Computed values

[r²SCAN+rVV10] BaCF (No. 12), (010)-oriented surface, thickness t = 6.5 Å: electron affinity (EA) = 0.7 eV
[DFT (PBEsol)] anti-CdCl2-type Cs2O, (11-20)-oriented surface, thickness t = 10.3 Å: electron affinity (EA) = 1.4 eV; vs measured: Cs2O (R-3m): electron affinity = 0.6 eV (n-type)
[DFT (r2SCAN)] RbAg2Cl3, (010) film, about 8 Å thick (on the ordered crystal's own axes): electron affinity (EA) = 3.1 eV
[hybrid DFT (HSE06)] PbS2 (Pnnm), (010) surface, 10.5 Å film: electron affinity (EA) = 3.2 eV
[r²SCAN+D3(BJ)] Bi2PoSe2 (No. 160), nanosheet, 1L (remark: doubtful): electron affinity (EA) = 5.1 eV
[HISS] Sn6S2SeTe3 (No. 12), (010)-oriented surface, thickness t = 12.9 Å: electron affinity (EA) = 3.7 eV
[DFT (r2SCAN)] Y2Ge3N4O3 (P-421m), (100) surface, 11.7 Å film: electron affinity (EA) = 3.0 eV
[DFT (PBEsol)] AuBiAs (No. 198), (001)-oriented surface, thickness t = 6.6 Å: electron affinity (EA) = 4.4 eV